Calculated properties

low-cristobalite SiO₂(101) (single-silanol coverage: 4.9 nm⁻²), band of the Si-O stretch of OH bonded to Si (mixed with the bend of OH bonded to Si; motion of the slab's own bonds; the lower in wavenumber of 2 such; 2 modes per cell) at the reacting site before the step B-O-H* + HfCl4 → B-O-HfCl3* + HCl (earlier: BCl3 binds at O-H and loses Cl as HCl, then H2O replaces the grafted group's Cl with OH, releasing HCl (twice)), cell covering 1.6 square nanometres / rev-vdW-DF2 / mean bond length ⟨r⟩ of the stretching bonds 1.640 Å